With HSE06+SOC, we obtain for hole-type charge carriers in LiCa$_3$SbO$_6$ (R$\bar{3}$c) a Seebeck coefficient at 900 K (doping 1e+18 per cm³) of 868 μV/K, a Seebeck coefficient at 900 K (doping 1e+19 per cm³) of 670 μV/K, a Seebeck coefficient at 900 K (doping 1e+20 per cm³) of 472 μV/K and a Seebeck coefficient at 900 K (doping 1e+21 per cm³) of 274 μV/K. Calculations on conduction electrons in sodium tetrafluoroberyllate (Na$_2$BeF$_4$) (P2$_1$/c) with r²SCAN+SOC yield a Seebeck coefficient at 900 K (doping 1e+18 per cm³) of -576 μV/K, a Seebeck coefficient at 900 K (doping 1e+19 per cm³) of -379 μV/K and a Seebeck coefficient at 900 K (doping 1e+20 per cm³) of -191 μV/K. Calculations on electrons in Na3TlO2 (Pnma) with HSE06+SOC yield a Seebeck coefficient at 900 K (doping 1e+18 per cm³) of -653 μV/K, a Seebeck coefficient at 900 K (doping 1e+19 per cm³) of -455 μV/K, a Seebeck coefficient at 900 K (doping 1e+20 per cm³) of -260 μV/K and a Seebeck coefficient at 900 K (doping 1e+21 per cm³) of -91 μV/K. Calculations on holes in MgPdTeO6 (P-31c) with HSE06+SOC yield a Seebeck coefficient at 900 K (doping 1e+18 per cm³) of 852 μV/K, a Seebeck coefficient at 900 K (doping 1e+19 per cm³) of 653 μV/K, a Seebeck coefficient at 900 K (doping 1e+20 per cm³) of 455 μV/K and a Seebeck coefficient at 900 K (doping 1e+21 per cm³) of 255 μV/K. With r²SCAN+SOC, we obtain for hole-type charge carriers in barium aluminosilicate (BaAl$_2$Si$_2$O$_8$) (P$\bar{3}$) (remark: The holes are so heavy that they may hop rather than move in bands, which the calculation assumes) a Seebeck coefficient at 900 K (doping 1e+18 per cm³) of 908 μV/K, a Seebeck coefficient at 900 K (doping 1e+19 per cm³) of 710 μV/K, a Seebeck coefficient at 900 K (doping 1e+20 per cm³) of 512 μV/K and a Seebeck coefficient at 900 K (doping 1e+21 per cm³) of 314 μV/K. With HSE06+SOC, we obtain for electrons in Ag3PO4 (I-42m) a Seebeck coefficient at 900 K (doping 1e+18 per cm³) of -526 μV/K, a Seebeck coefficient at 900 K (doping 1e+19 per cm³) of -330 μV/K and a Seebeck coefficient at 900 K (doping 1e+20 per cm³) of -149 μV/K. Calculations on hole-type charge carriers in zinc germanium nitride (ZnGeN$_2$) (P2$_1$/c) with r²SCAN+SOC yield a Seebeck coefficient at 900 K (doping 1e+18 per cm³) of 776 μV/K, a Seebeck coefficient at 900 K (doping 1e+19 per cm³) of 578 μV/K, a Seebeck coefficient at 900 K (doping 1e+20 per cm³) of 380 μV/K and a Seebeck coefficient at 900 K (doping 1e+21 per cm³) of 193 μV/K. Calculations on conduction electrons in BaPtTeO$_6$ (P312) with r²SCAN+SOC yield a Seebeck coefficient at 900 K (doping 1e+18 per cm³) of -772 μV/K, a Seebeck coefficient at 900 K (doping 1e+19 per cm³) of -574 μV/K, a Seebeck coefficient at 900 K (doping 1e+20 per cm³) of -377 μV/K and a Seebeck coefficient at 900 K (doping 1e+21 per cm³) of -189 μV/K. With r²SCAN+SOC, we obtain for holes in Lu2Ge2O7 (P41212) (remark: The holes are so heavy that they may hop rather than move in bands, which the calculation assumes) a Seebeck coefficient at 900 K (doping 1e+18 per cm³) of 880 μV/K, a Seebeck coefficient at 900 K (doping 1e+19 per cm³) of 681 μV/K, a Seebeck coefficient at 900 K (doping 1e+20 per cm³) of 483 μV/K and a Seebeck coefficient at 900 K (doping 1e+21 per cm³) of 285 μV/K. With r²SCAN+SOC, we obtain for conduction electrons in ordered W$_{0.5}$Mo$_{0.5}$S$_2$ (Amm2) (remark: The undoped crystal's own electrons and holes change the coefficient by 10 μV/K or more up to 10¹⁸ per cm³ at 900 K, and the second set's often at heavier doping and lower temperature too. Those values hang on the gap, and on giving electrons and holes the same relaxation time. r2SCAN usually makes a gap too narrow. HSE06 gives these bands a gap of 1.49 eV) a Seebeck coefficient at 900 K (doping 1e+18 per cm³) of -692 μV/K, a Seebeck coefficient at 900 K (doping 1e+19 per cm³) of -554 μV/K, a Seebeck coefficient at 900 K (doping 1e+20 per cm³) of -358 μV/K and a Seebeck coefficient at 900 K (doping 1e+21 per cm³) of -172 μV/K. With r²SCAN+SOC, we obtain for hole-type charge carriers in tantalum diantimonide (TaSb$_2$) (C2/m) (remark: The undoped crystal's own electrons and holes change the coefficient by 10 μV/K or more up to 10²⁰ per cm³ at 300 K, up to 10²¹ at 600 K and up to 10²¹ at 900 K, and the second set's often at heavier doping and lower temperature too. Those values, of which some even have their sign reversed, hang on the overlap, and on giving electrons and holes the same relaxation time. HSE06 gives these bands no gap) a Seebeck coefficient at 900 K (doping 1e+18 per cm³) of -26 μV/K, a Seebeck coefficient at 900 K (doping 1e+19 per cm³) of -25 μV/K, a Seebeck coefficient at 900 K (doping 1e+20 per cm³) of -18 μV/K and a Seebeck coefficient at 900 K (doping 1e+21 per cm³) of 45 μV/K. With r²SCAN+SOC, we obtain for hole-type charge carriers in ordered CuInSe$_{0.5}$S$_{1.5}$ (C2) (remark: The undoped crystal's own electrons and holes change the coefficient by 10 μV/K or more up to 10¹⁹ per cm³ at 600 K and up to 10²⁰ at 900 K, and the second set's often at heavier doping and lower temperature too. Those values, of which some even have their sign reversed, hang on the gap, and on giving electrons and holes the same relaxation time. r2SCAN usually makes a gap too narrow. HSE06 gives these bands a gap of 1.09 eV) a Seebeck coefficient at 900 K (doping 1e+18 per cm³) of -110 μV/K, a Seebeck coefficient at 900 K (doping 1e+19 per cm³) of 14 μV/K, a Seebeck coefficient at 900 K (doping 1e+20 per cm³) of 331 μV/K and a Seebeck coefficient at 900 K (doping 1e+21 per cm³) of 174 μV/K.